Computed values

pair of neutral Si and Ge atoms in vacuum, lowest-lying state found, measured from the free-atom dissociation limit by scalar-relativistic MP2 (remark: not checked against measurements) => potential energy of interaction with the atoms 0.2 Å apart 8531.3 eV, potential energy of interaction with the atoms 0.25 Å apart 5341.2 eV, potential energy of interaction with the atoms 0.3 Å apart 3484.0 eV, potential energy of interaction with the atoms 0.35 Å apart 2348.3 eV, potential energy of interaction with the atoms 0.4 Å apart 1642.3 eV, potential energy of interaction with the atoms 0.45 Å apart 1190.2 eV
CH3CHCCCH2 adsorbed on Ru/Si-terminated CsCl-type RuSi(110) by rev-vdW-DF2 (remark: this method missed its lab check) => adsorption energy, with more negative values meaning stronger binding -2.47 eV, formation energy referenced to gas-phase CH4 and H2 4.99 eV
elementary step SiHCl3* + * → SiCl3* + H* on Mo(321) by harmonic transition-state theory on r²SCAN+rVV10//rev-vdW-DF2 (remark: the same calculation in rev-vdW-DF2 missed its lab check on barriers; the path may rise further; it probably has a faster way to split; only an estimate, as no saddle converged; further bonds break past the saddle) => log10 kf(200 °C) in s⁻¹ 10.6, log10 kf(300 °C) in s⁻¹ 10.8, log10 kf(400 °C) in s⁻¹ 11.0, log₁₀(k_−1/s⁻¹), reverse step, per site with θ = 1 for each reacting adsorbate, T = 300 °C -0.3, log10 of the reactive sticking coefficient at 300 °C 0.0
InGaZnO4 (amorphous, quench rate = 270 K/ps), Zn atom (bonded to 5 O; 3.71 Å from the defect) at an O vacancy (charge +2; the missing O was bonded to 1 In, 1 Ga and 1 Zn; nearest metals Ga at 1.7 Å, Zn at 2.4 Å, In at 2.9 Å, Zn at 3.1 Å and In at 3.6 Å) by r²SCAN (remark: such values missed their lab check; a learned potential made the glass; the structure isn't a minimum in HSE06) => ⁶⁷Zn NMR quadrupolar coupling parameter C_Q 7.5 MHz, electric-field-gradient (EFG) asymmetry η 0.84
gaseous SiMe3(NH2), name: aminotrimethylsilane by ωB97M-V//ωB97X-D3(BJ) => ΔE for cation relaxation from the neutral equilibrium structure -0.46 eV
N on O's site in amorphous In-Ga oxide (In:Ga = 1:2), at an O site originally bonded to Ga at 1.86 Å, Ga at 1.87 Å, Ga at 2.06 Å by HSE06 (remark: a learned potential made the glass; not checked against measurements, and a related check on crystals missed; a single hole may be bound too weakly; one site in one model) => effective electron–electron correlation energy U 0.19 eV
zinc-blende InP, germanium substituting for indium, q = +1, defect density 1×10²⁰ cm⁻³, without phonon-carrier scattering by r²SCAN + T-matrix and Boltzmann transport (remark: this method missed its lab check on dopants that give free carriers) => lattice thermal conductivity κL at 300 K in the mass-only approximation for defect scattering 47.2 W/m·K
WSi2 in I4/mmm, C11b phase, pure shear stress on the (001) plane in the [100] direction by r²SCAN => shear component of the Cauchy stress at an imposed shear strain of 1.4% 3.09 GPa, shear component of the Cauchy stress at an imposed shear strain of 3.5% 7.73 GPa, shear component of the Cauchy stress at an imposed shear strain of 7% 15.2 GPa, shear component of the Cauchy stress at an imposed shear strain of 10.5% 22.0 GPa, shear component of the Cauchy stress at an imposed shear strain of 14% 28.3 GPa, shear component of the Cauchy stress at an imposed shear strain of 17.5% 33.8 GPa
Σ59 (553)[1-10] symmetric tilt grain boundary in rock-salt MgO by PBEsol (remark: from thin grains and few k-points, so it can be tenths of an eV off; the two grains' band edges are offset, which narrows the gap) => energy of the highest occupied state relative to the bulk valence-band top 0.67 eV, lowest unoccupied level relative to the bulk CBM -0.87 eV
α-Al2O3 in R-3c, Be on Al's site, in its lowest form at each charge by r²SCAN (remark: not checked against measurements) => defect relaxation volume in charge state -1 at EF = E_VBM -0.4 Å3, relaxation volume at charge -1, Fermi level at the bottom of the conduction band -8.3 Å3, biaxial strain coefficient of the formation energy ((001) plane, tensile strain positive) in charge state -1, Fermi energy at the valence-band maximum -17 meV/%, dE_f/dε (uniaxial stress ∥ [100], tensile ε > 0, q = -1, EF = E_VBM) -6 meV/%
bare Ru(0001), reaction Hf(NMe2)4 → C8H23HfN4* + H* (by C-H scission; Hf(NMe2)4 = tetrakis(dimethylamido)hafnium) at a full inhibitor layer of benzotriazole (bound by benzotriazole → C6H5N3*; 1.9 per nm²), 1.57 nm² cell by rev-vdW-DF2//r²SCAN+rVV10 (remark: not checked against measurements) => apparent activation energy relative to the separated reactants -0.31 eV, surface reaction barrier starting from the adsorbed state 0.67 eV, increase in TS energy caused by the inhibitor, relative to the uninhibited surface, each at its best site 2.53 eV, energy change of reaction from isolated reactants to adsorbed products -0.85 eV
fcc Rh Σ27 (1 -4 1)/(-11 -4 5) asymmetric grain boundary (θ = 35.4°) with interstitial O, site at rank 18 of 146 in descending stability according to a machine-learned interatomic potential, solute atoms per area 1.09 nm⁻² by PBEsol (remark: not checked against measurements) => impurity segregation energy from the most stable site in the rhodium bulk (negative if the impurity is bound) -1.64 eV